DFT results

At the r²SCAN level, Hf5TiN5 (C2/m) shows a calculated band gap of 0.00 eV.
At the r²SCAN level, MgMnPdPt (#119) shows a Vzz(Mg) of -0.37 ×10²¹ V/m², a Mg-site field-gradient asymmetry parameter of 0.00, a magnitude of the Mg quadrupole coupling constant of 1.78 MHz, a highest ν_NQR(Mg) of 0.534 MHz, a Vzz(Mn) of -1.53 ×10²¹ V/m² and a Mn-site field-gradient asymmetry parameter of 0.00.
At the r²SCAN level, BaO6Sc2Sr2 (#139) shows an E_f of -3.33 eV per atom.
At the r²SCAN level, O8PdS2Tl (#2) shows an average partial charge on thallium by Bader partitioning of 0.89 e, an average partial charge on palladium by Bader partitioning of 1.48 e, an average partial charge on sulfur by Bader partitioning of 4.04 e and an average partial charge on oxygen by Bader partitioning of -1.31 e.
At the r²SCAN level, C3Ca2Ru2 (#14) shows an E_f of -0.10 eV per atom.
At the r²SCAN level, AcAl3Zn (#107) shows a ρ × λ (worst axis) of 35.4 ×10⁻¹⁶ Ω m².
According to r²SCAN+rVV10, AgCuInGaTe4 (I-4) has a mean Bader atomic volume of silver of 25.0 Å³, a mean Bader atomic volume of copper of 17.1 Å³, a mean Bader atomic volume of indium of 24.6 Å³, a mean Bader atomic volume of gallium of 18.2 Å³ and a mean Bader atomic volume of tellurium of 38.8 Å³.
At the r²SCAN+U level, YCr2O6 (P-31m) shows a closest Cr–O contact distance of 1.87 Å and a closest Y–O contact distance of 2.29 Å.
According to r²SCAN shifted to the HSE06 gap, Be2Sn2As3P (C2) has a long-wavelength limit of the optical refractive index n∞ of 3.26, a high-frequency dielectric constant of 10.6, a n at 589 nm of 3.89, a Δn(λ → ∞) of 0.158, a birefringence at a wavelength of 589 nm of 0.260 and a photon energy at which the direct absorption coefficient reaches 1 μm⁻¹ of 1.94 eV.
According to r²SCAN+rVV10, AgBr6CeLi (#163) has a closest Li–Br contact distance of 2.72 Å, a closest Ce–Br contact distance of 2.79 Å and a closest Ag–Br contact distance of 2.83 Å.
According to r²SCAN, the Mössbauer signal from 121Sb nuclei in Mg2Ni3Sb3V (#9) has a ⟨δ⟩ relative to InSb of 2.38 mm/s.
According to r²SCAN+U, AsCo2HO5 (#58) has a magnetization M of 0.00 Bohr magnetons per atom.
According to r²SCAN, Bi2Hf6W (#189) has a n(Hf 5d) per atom summed over filled states of 3.1, an occupied Hf 5d band center relative to the Fermi level of -1.96 eV, a n(W 5d) per atom summed over filled states of 5.1, an occupied W 5d band center relative to the Fermi level of -2.25 eV, a n(Bi 6s) per atom summed over filled states of 1.5 and an occupied Bi 6s band center relative to the Fermi level of -12.01 eV.
At the r²SCAN level, Ba2NiPdIn4 (Amm2) shows a calculated band gap of 0.00 eV.
At the r²SCAN level, As3Ca2GaNi4 (#115) shows an elastic stiffness C11 of 176 GPa, an elastic stiffness C12 of 52.6 GPa, an elastic stiffness C13 of 91.7 GPa, an elastic stiffness C33 of 165 GPa, an elastic stiffness C44 of 54.2 GPa and an elastic stiffness C66 of 37.9 GPa.
According to r²SCAN, AgAu4In (#65) has a calculated band gap in the presence of spin-orbit coupling of 0.00 eV.